| Formula | Case | Method | Remark | Result |
|---|---|---|---|---|
| cyclo[C(CH2CH3)CH2CH2CH2CH2]* + * → cyclo[C(CH2CH3)CH2CH2CH2CH]* + H* over Rh(111) | - | r²SCAN+rVV10//rev-vdW-DF2 | not checked against measurements; the slab's lower magnetic state isn't used | ΔE of reaction with adsorbates at infinite separation -0.66 eV |
| AlN | C_{i} defect, defect charge +2, point group C3v | HSE06 at r²SCAN's lattice | - | length of the defect's C-N bond 1.176 Å |
| gaseous Y(MeCp)⁻ | doublet, anion of: (methylcyclopentadienyl)yttrium | ωB97X-D3(BJ) | - | minimum center–ligand bond length r(Y–C) 2.550 Å; max. central atom-ligand distance d(Y-C) 2.677 Å |
| H/Si(100)-(2×1) (1 ML, one H per dimer atom) | C atom (in C10H14IrO4; bonded to 3 H and C; one of 4 alike) of the adsorbed product of the step Si-H* + Ir(acac)3 → Si-Ir(acac)2* + Hacac, 0.85 nm⁻² coverage | PBEsol ΔSCF on r²SCAN+rVV10 geometries | its lab check passed, but had no case like this; the product may have lower forms | C 1s binding energy (referenced to the vacuum level of the adsorbate-free surface, calibrated to one measured line) 290.01 eV |
| the reaction C2H5* → C2H4* + H* on Co/Si-terminated CoSi(100) | - | optB88-vdW//rev-vdW-DF2 | the same calculation in rev-vdW-DF2 missed its lab check | energy barrier for the surface reaction from the adsorbed initial state 0.75 eV |
| Y-O bond-breaking reaction in aqueous etching of Y silicate by the F⁻ ion (cluster model Y(OH)2(H2O)-OSi(OH)3) | extra explicit waters: 3, etchant: 1 M, path: new group binds to the metal first | PBE0-D3(BJ)/SMD//B3LYP-D4 | this method missed its lab check; rough, as its top isn't a saddle; the metal has fewer neighbors than in many solids, so may react far more easily than its film; the metal may hold too few waters; ωB97M-V's barriers on metals are below measured ones; forms with a further bridge, which can be much lower, were left out | Gibbs free energy barrier at 25 °C (largest rise from the reactants or any preceding minimum) 29.7 kJ/mol; log10 k (Eyring, per bond, k in s⁻¹, 25 °C, 1 M etchant) 7.6 |
| bilayer of a-Al2O3 on top of a-SiO2 | O atom (bonded to 1 Si at 1.69 Å and 2 Al at 1.76 to 1.91 Å; 2.5 Å from the defect's centre; 1.0 Å into the amorphous Al2O3 from the interface) at an O vacancy with added H (charge +1; 0.3 Å into the amorphous Al2O3 from the interface) in a stack | r²SCAN ΔSCF on HSE06 geometries | atoms' shifts narrowly missed their lab check; one small model of the interface; includes a wider rearrangement of the stack | O 1s core-level shift (CLS) referenced to the same atom in the defect-free cell 1.12 eV |
| CH3OH on the (110) surface of molybdenum precovered with 6.2 bromine atoms per nm² | A = 1.12 nm² | rev-vdW-DF2 | - | sum of net atomic Bader charges over the adsorbate -0.01 e; adsorption-induced work function shift Δφ -0.36 eV; highest-frequency harmonic mode of the adsorbate 3407 1/cm |
| m-Hf0.5Zr0.5O2 (space group P21/c) with substitutional La at 3.12% and Ga at 3.12% of cation sites plus charge-compensating vacancies at 1.56% of O sites | fully relaxed Hf15Zr15LaGaO63 supercell, one special quasi-random structure | DFT (PBEsol) | - | εr^S (static, mean) 20.1; ε_min^S (static, smallest principal value) 17.0; intermediate principal value of the clamped static dielectric tensor 21.1; largest principal static εr at constant strain 22.3 |
| gas-phase reaction TiCl4(NH2Me) → TiCl4 + MeNH2 | - | a collision-limit estimate on PBE0-D3(BJ) | not checked against measurements | upper bound on log10(k∞/s⁻¹) at 200 °C 9.2; upper bound on log10(k∞/s⁻¹) at 300 °C 10.7; upper bound on log10(k∞/s⁻¹) at 400 °C 11.7 |
| the gas-phase reaction [Sn(OiPr)2]2 → 2 Sn(OiPr)2 | - | a collision-limit estimate on PBE0-D3(BJ) | not checked against measurements | upper bound on log10(k∞/s⁻¹) at 200 °C 3.6; upper bound on log10(k∞/s⁻¹) at 300 °C 6.7; upper bound on log10(k∞/s⁻¹) at 400 °C 8.8 |
| silanol-terminated SiO2 (α-cristobalite, (101) face) with 4.9 single ≡Si–OH sites per nm² | C atom (in C7H12HfNO; bonded to H, 2 C and Hf; one of 5 alike) of the adsorbed product of the step O-Hf(C5H5)(NMe2)2* + H2O → O-Hf(C5H5)(NMe2)(OH)* + HNMe2 (earlier: HfCp(NMe2)3 binds at O-H and loses NMe2 as HNMe2), 0.61 nm⁻² coverage | r²SCAN ΔSCF on r²SCAN+rVV10 geometries | not checked against measurements; the product may have lower forms | C 1s XPS chemical shift vs. C bonded to H, 2 C and Hf in the free HfCp(NMe2)3 molecule 0.38 eV; initial-state part of the C 1s shift (relative to C bonded to H, 2 C and Hf in gaseous HfCp(NMe2)3) 0.86 eV; final-state (screening) part of the C 1s shift (relative to C bonded to H, 2 C and Hf in gaseous HfCp(NMe2)3) -0.48 eV |
| gaseous Al(C5Me5)Me2 | name: dimethyl(pentamethylcyclopentadienyl)aluminium | binary-encounter-Bethe (BEB) theory on Hartree-Fock orbitals with an ωB97M-V threshold | not checked against measurements | total cross section for ionization by electron impact at 8 eV 0.187 Å²; total cross section for ionization by electron impact at 10 eV 1.03 Å²; total cross section for ionization by electron impact at 12 eV 2.19 Å²; total cross section for ionization by electron impact at 15 eV 4.75 Å²; total cross section for ionization by electron impact at 20 eV 11.9 Å²; total cross section for ionization by electron impact at 30 eV 22.3 Å² |
| gaseous MoO(acac) | name: (acetylacetonato)oxomolybdenum | binary-encounter-Bethe (BEB) theory on Hartree-Fock orbitals with an ωB97M-V threshold | not checked against measurements; Hartree-Fock's electronic state may differ from DFT's; a ground state's spin is unsure | total cross section for ionization by electron impact at 8 eV 0.181 Å²; total cross section for ionization by electron impact at 10 eV 0.652 Å²; total cross section for ionization by electron impact at 12 eV 1.38 Å²; total cross section for ionization by electron impact at 15 eV 2.86 Å²; total cross section for ionization by electron impact at 20 eV 6.44 Å²; total cross section for ionization by electron impact at 30 eV 12.3 Å² |
| low-density a-InGaZnO4 model with ρ = 4.75 g·cm⁻³ | Ga atom (bonded to 4 O; 2.33 Å from the defect) at interstitial H (charge -1; as a hydroxyl; nearest metals Ga at 2.3 Å, In at 2.6 Å, Zn at 3.0 Å, Ga at 3.1 Å and In at 3.1 Å) | r2SCAN meta-GGA | such values missed their lab check; a learned potential made the glass; metals trap two of the electrons, and in HSE06 such forms are almost never as stable as charge +1 | ⁷¹Ga quadrupole coupling constant (C_Q) 7.1 MHz; electric-field-gradient (EFG) asymmetry η 0.61 |
| gas-phase reaction Zn(C2H5)(hfac) → Zn(hfac) + C2H5 | hfac: hexafluoroacetylacetonate | optB88-vdW//PBE0-D3(BJ) | not checked against measurements | 298 K enthalpy of reaction 270.8 kJ/mol |
| amorphous mixed oxide of indium, gallium and zinc in the atomic proportions 2:3:1 | O atom (bonded to 2 In, 1 Ga and 1 Zn; 3.13 Å from the defect) at an O vacancy (charge 0; the missing O was bonded to 1 In and 2 Ga; nearest metals Ga at 1.4 Å, Ga at 1.7 Å, In at 2.3 Å, Ga at 3.5 Å and Zn at 3.6 Å) | r2SCAN meta-GGA | such values missed their lab check; a learned potential made the glass | C_Q (e²qQ/h) of ¹⁷O 2.73 MHz; electric-field-gradient (EFG) asymmetry η 0.24 |
| quartz-type GeO2 | nearest-neighbor H_{i}–V_{Ge} pair, most favourable atomic arrangement for each defect charge | DD-r²SCAN | not checked against measurements | (-1/0) thermodynamic transition level above the valence band edge 4.51 eV; rate of change with pressure of ET − EV for the (0/-1) level -19 meV/GPa; shift per unit pressure of the (0/-1) trap depth measured from the conduction band edge, EC − ET 66 meV/GPa |
| polar Pca2₁ HfO2 with cation-site Sc and anion-site H fractions of 3.12% and 1.56% respectively | fully relaxed (zero stress), one Hf31ScO63H SQS realization, single ferroelectric domain, Voigt axes 1 ∥ long lattice vector and 3 ∥ P counted from fluorite | DFT (PBEsol) | not checked against measurements | d33 -1.9 pm/V; d31 -2.5 pm/V; d32 -1.9 pm/V; d15 -2.5 pm/V; d24 7.2 pm/V; substrate-clamped piezoelectric response d33,f along c -3.27 pm/V |
| gas-phase reaction IrCp(CO)(PH3) → IrCp(CO) + PH3 | - | a collision-limit estimate on ωB97M(2)//PBE0-D3(BJ) | not checked against measurements; a ground state's spin is unsure | upper bound on log10(k∞/s⁻¹) at 200 °C -10.3; upper bound on log10(k∞/s⁻¹) at 300 °C -5.3; upper bound on log10(k∞/s⁻¹) at 400 °C -1.8 |
| bare Ir(111) | Cl atom (bonded to 3 Ir of the surface) of reacted BCl3 (split into BCl2 (on Ir) and Cl (on Ir)), coverage 0.98 per nm² | PBEsol ΔSCF on r²SCAN+rVV10 geometries | its lab check passed, but had no case like this; other products may be lower | Cl 2p3/2 core-level binding energy relative to EF (calibrated against one experimental peak) 198.88 eV |
| one Ni atom on defect-free freestanding single-layer 1T-PtSe2 | - | rev-vdW-DF2 on r²SCAN+rVV10 geometries | the same calculation in r2SCAN+rVV10 missed its lab check | binding strength at the deepest site, measured from the isolated atom (positive if bound) 2.85 eV |
| bare Ru(0001) surface | H2O adsorbed on a full inhibitor layer of hexafluoroacetylacetone (enol) (bound by Hhfac → C5HO2F6* + ½ H2; 2.5 per nm²), supercell area of 1.57 nm² | transition-state theory on r²SCAN+rVV10 | this method missed its lab check on layers' densities and losses; includes a rearrangement of the surface | molecular desorption activation energy from the local Arrhenius slope at 250 °C 0.68 eV; log10 of the prefactor of molecular desorption in s⁻¹ at 250 °C 17.0; base-10 logarithm of the rate constant for desorption of the intact molecule in s⁻¹ at 150 °C 8.9; base-10 logarithm of the rate constant for desorption of the intact molecule in s⁻¹ at 250 °C 10.5; base-10 logarithm of the rate constant for desorption of the intact molecule in s⁻¹ at 350 °C 11.5; base-10 logarithm of the rate constant for desorption of the intact molecule in s⁻¹ at 450 °C 12.3 |
| the gas-phase ligand exchange Cu(P(CH3)3)(acac) + AlH3 → CuH(P(CH3)3) + AlH2(acac) | acac: acetylacetonate | PW6B95-D3(BJ)//ωB97X-D3(BJ) | not checked against measurements | ΔHTS (298 K, singlet, step 2 of 2, vs. separated reactants) -168.4 kJ/mol |